Calculated properties

[HSE06 on r2SCAN+rVV10 geometries] polar orthorhombic (Pca21) Hf0.25Zr0.75O2 with La on 12.5% of the cation sites and compensating vacancies on 3.12% of the O sites, stress-free, one quasi-random Zr21Hf7La4O62 cell, uniform polarization reversal through the tetragonal structure (remark: not checked against measurements; the polar phase is strongly distorted; the tetragonal structure is distorted; the reversed state isn't stable): barrier toward the tetragonal phase = 10.0 meV per formula unit
[HSE06 on r2SCAN geometries] amorphous Ga-Zn oxide (Ga:Zn = 1:2), O atom (bonded to 1 Ga and 3 Zn; 3.36 Å from the defect) at an O vacancy with one H 4.0 Å away (charge -1; as H on metal; the missing O was bonded to 1 Ga and 2 Zn; the metals nearest to the vacant site are Zn at 1.4 Å, Zn at 1.7 Å, Ga at 2.1 Å, Ga at 3.1 Å and Zn at 3.2 Å) (remark: such values missed their lab check; a learned potential made the glass; metals trap two of the electrons, and in HSE06 such forms are almost never as stable as charge +1): C_Q(¹⁷O) = -1.52 MHz
[LDA] polar orthorhombic HfO2 (space group Pca2_1) with 6.25% of the cations replaced by Mg and 6.25% by W, stress-free, one Hf28Mg2W2O64 SQS, monodomain, 1 = long axis, 3 = polarization direction with fluorite as the nonpolar reference (remark: not checked against measurements): piezoelectric modulus d33 = -2.5 pm/V, piezoelectric modulus d31 = -2.7 pm/V, piezoelectric modulus d32 = -1.5 pm/V, piezoelectric modulus d15 = -2.4 pm/V, piezoelectric modulus d24 = 7.9 pm/V, d33,f of a substrate-clamped film along the c axis = -3.88 pm/V
[r2SCAN on HSE06 geometries] HfZrO4 in Pc, La on Hf's site next to N on O's site, polar orthorhombic phase, Hf and Zr in alternate (001) planes, charge +1, spin 1/2, on the O site with 2 Hf and 2 Zr at a mean 2.19 Å, about C1 symmetry (remark: this charge is never the stable one): total spin population on the Hf atoms = 0.00 electrons, total spin population on the La atoms = 0.00 electrons, total spin population on the N atoms = 0.65 electrons, total spin population on the O atoms = 0.35 electrons, total spin population on the Zr atoms = 0.00 electrons
[HSE06] polar orthorhombic HfO2 (space group Pca2_1) with 3.12% of the cations replaced by Sr and 3.12% by Mo, stress-free, one Hf30SrMoO64 SQS, monodomain, 1 = long axis, 3 = polarization direction with fluorite as the nonpolar reference (remark: not checked against measurements): elastic modulus C11 = 273 GPa, elastic modulus C22 = 387 GPa, elastic modulus C33 = 379 GPa, elastic modulus C23 = 119 GPa, elastic modulus C13 = 69 GPa, elastic modulus C12 = 102 GPa
[r2SCAN+rVV10] Sr-substituted polar orthorhombic Hf0.5Zr0.5O2 with Sr on 3.12% of cation sites and 1.56% of the O sites vacant to compensate it, -1% biaxial strain relative to the polar phase's (001) plane, lowest-energy orientation for this phase, one Zr16Hf15SrO63 SQS cell: volume per cation = 33.31 Å3, average biaxial film stress σf (compressive negative) = -4.6 GPa
[TASK] a Si vacancy near the interface of nitrided SiO2 on the polar faces of 4H-SiC, 3.2 Å into the 4H-SiC from interface 1, the Si face, (0001), of 4H-SiC against nitrided SiO2, at a site bonded to 4 C (remark: one site in one model; shallow levels aren't counted; the defect moves or rebonds away from this site; its rebonding leaves an atom further out short of a bond): q(EF = E_VBM), 4H-SiC = 2 e, equilibrium defect charge with EF aligned to the bottom of the conduction band of 4H-SiC = -4 e
[HSE06] chlorine substituting for oxygen in amorphous gallium zinc oxide with Ga:Zn = 1:1, EF at the CBM, chemical potentials referenced to ½Cl2 and ½O2 (remark: a learned potential made the glass; not checked against measurements; some of its traps are shallow in r2SCAN, and may ionise in a larger cell): site-to-site standard deviation of the formation energy in charge state -1 = 0.44 eV
[HSE06 on r2SCAN geometries] amorphous In-Ga-Zn oxide (In:Ga:Zn = 1:4:1), O atom (bonded to 1 In, 2 Ga and 1 Zn; 3.85 Å from the defect) at an O vacancy holding one H (charge +1; as H on metal; the missing O was bonded to 1 In, 1 Ga and 1 Zn; nearest metals Ga at 2.1 Å, Zn at 2.1 Å, In at 2.7 Å, Ga at 2.7 Å and Zn at 3.1 Å) (remark: such values missed their lab check; a learned potential made the glass): C_Q(¹⁷O) = 2.75 MHz
[r2SCAN+rVV10] freestanding (010)-oriented monoclinic ZrO2 (P21/c) thin film with a thickness of 6 cation layers, both in-plane lattice parameters strained by +3%, bare faces (remark: not checked against measurements): magnitude of the in-plane relative cation–anion displacement in the middle of the slab = 0.102 Å
[optB86b-vdW on r2SCAN geometries] Ti2AlN in P63/mmc, Ir migration by the vacancy mechanism, on Al's site, paired with a vacancy of Al (remark: the same calculation in r2SCAN missed its lab check): Ea for diffusion at constant cv = 0.81 eV
[HSE06 ΔSCF on r2SCAN geometries] amorphous 1:3:2 indium-gallium-zinc oxide, nearest metal to an H on metal at an O vacancy holding one H (charge -1; with two electrons trapped on metals) (remark: not checked against measurements; a learned potential made the glass; without the cell's charged background, about 0.2 eV higher per unit of positive charge; some sites may ionize in a larger cell; some sites include a lasting rearrangement of the glass; most sites are probably less stable than at charge +1): mean Ga 2p core-level binding-energy shift over 15 Ga sites (relative to the Ga mean in the defect-free film) = -0.17 eV, minimum Ga 2p core-level shift (CLS) across 15 Ga sites, referenced to the mean Ga binding energy in the defect-free film = -0.52 eV, Ga 2p core-level binding energy shift relative to the Ga average in the defect-free film (maximum over 15 sites where the atom is Ga) = 0.19 eV, Ga 2p XPS binding energy shift from the gallium average of the defect-free film, mean of the 11 sites coordinated to 3 O and 1 H = -0.21 eV, Ga 2p XPS binding energy shift from the gallium average of the defect-free film, mean of the 4 sites coordinated to 4 O and 1 H = -0.05 eV
[r²SCAN] HfN in Fm-3m, Cl trapped at a vacancy of N, Cl next to 6 Hf and 12 N, including the vacancy's formation, Cl taken from HCl with release of H2, removed N referred to the pure element (remark: not checked against measurements): solution energy E_sol excluding zero-point energy = 6.41 eV, heat of solution with zero-point correction = 6.42 eV
[HSE06 on r2SCAN geometries] gallium arsenide (GaAs) in F-43m, cubic, interstitial Cu at the Ga core of the 60° perfect dislocation, Burgers vector 1/2⟨110⟩, line along ⟨110⟩, glide plane (111), core structure: glide set, with a 5/7 ring and a single period, one defect per 16.0 Å of line (remark: not checked against measurements): thermodynamically stable defect charge state at the core, midgap Fermi level = -1 e, ground-state charge of the defect in bulk material away from the dislocation, EF at the middle of the band gap = 1 e
[RPBE//rev-vdW-DF2] cyclo[C(CH3)(O)CHCCHCH]* + O* → cyclo[C(CH3)(O)CHCCCH]* + OH* on Rh(100) (remark: not checked against measurements): energy change of the surface reaction, each species adsorbed on its own = 0.00 eV
[rev-vdW-DF2] dissociation of adsorbed CH2CH(CH2)NC(CH3)NC(CH2)CH2 into adsorbed CH3CNCH(CH2)CH2 and CH2C(CH2)N on the Al-terminated NiAl(100) surface (remark: not checked against measurements): energy change of the surface reaction, each species adsorbed on its own = -0.78 eV
[r2SCAN-D4//ωB97X-D3(BJ)] the gas-phase oxidative addition RhH(CO)3 + GeH4 → RhH2(GeH3)(CO)3 (remark: the same calculation in ωB97M-V missed its lab check on transition metals' reaction enthalpies): ΔHr(T = 298 K) = -68.8 kJ mol⁻¹
[HSE06 on r2SCAN geometries] amorphous 5:1:3 indium-gallium-zinc oxide, In atom (bonded to 5 O; 3.61 Å from the defect) at an O vacancy with one H 2.5 Å away (charge -1; as H on metal; the missing O was bonded to 3 In and 1 Zn; the metals nearest to the vacant site are In at 1.6 Å, In at 1.8 Å, Zn at 2.7 Å, In at 2.7 Å and In at 3.3 Å) (remark: such values missed their lab check, which had only other elements; a learned potential made the glass; metals trap two of the electrons, and in HSE06 such forms are almost never as stable as charge +1): quadrupole coupling constant C_Q of ¹¹⁵In = 428 MHz
[r2SCAN+rVV10] initially clean α-MoO3(010) surface with 5.4 O atoms per nm² each replaced by 2 Cl, simulation cell with a 1.29 nm² cross-section parallel to the surface (remark: a rebuilt layer, which a real surface needn't reach; from a provisional projection; the slab may be too thin): mean pre-modification ICOHP of the unbroken back bonds to O for a lifted surface Mo atom that binds 3 added Cl = -5.96 eV, ⟨ICOHP⟩ of intact Mo–O back bonds after modification (lifted surface Mo carrying 3 added Cl) = -6.21 eV
[r2SCAN+rVV10] α-cristobalite SiO2(101) surface with 4.9 single silanol groups per nm², band of the bend of OH bonded to Si (mixed with the bend of CH bonded to two C and Hf; Si-O stretch of OH bonded to Si; the lower in wavenumber of 2 such; one mode per cell) at the reacting site before the step O-Hf(C5H5)2Cl* + H2O → O-Hf(C5H5)2(OH)* + HCl (earlier: HfCp2Cl2 binds at O-H and loses Cl as HCl), cell covering 1.6 square nanometres: assigned motion's contribution to the vibrational band = 48 %
[PBEsol] W in Im-3m, cubic, random distribution of Hf on the W sublattice, c = 3.0/100 per lattice site: DOS at EF = 0.42 states/(eV atom)
[r2SCAN+rVV10] a shorted capacitor of polar (Pca21) Hf0.5Zr0.5O2 (001) between Si-ended CoSi2(001) electrodes, 8 cation planes thick, ordered alloy, fluorite-type CoSi2 strained to fit the film, abrupt single-domain model, polarization counted from cubic fluorite, with 1/2 H added for each outermost cation at its top interface, polarized toward the top interface, planes counted from the interface that the polarization points away from (remark: not checked against measurements; the electrode is strained by up to 5.1%): Bader charge averaged over the cations in cation plane 1 = 2.58 e, Bader charge averaged over the cations in cation plane 2 = 2.67 e, Bader charge averaged over the cations in cation plane 3 = 2.67 e, Bader charge averaged over the cations in cation plane 4 = 2.67 e, Bader charge averaged over the cations in cation plane 5 = 2.67 e, Bader charge averaged over the cations in cation plane 6 = 2.67 e
[harmonic transition-state theory on optB88-vdW//rev-vdW-DF2] bond-breaking step RuOF4* → RuF4* + O* on oxygen-precovered ruthenium (0001), 9.8 O nm⁻², 1.02 nm² of surface per periodic cell (remark: the same calculation in rev-vdW-DF2 missed its lab check on clean surfaces' barriers; may be too fast, as any rise to the separated fragments isn't counted): log10 of the reactive uptake coefficient at 300 °C, excluding site blocking by the layer = 0.0
[PBEsol on HSE06 geometries] monoclinic HfO2, Ag-for-Hf substitution (Ag_Hf), charge 0, spin 1/2, about C1 symmetry, nucleus: Hf with 7 O at 2.07 to 2.16 Å, 2.07 Å from the atom with the most spin: atomic spin population (Voronoi partitioning) = -0.014 electrons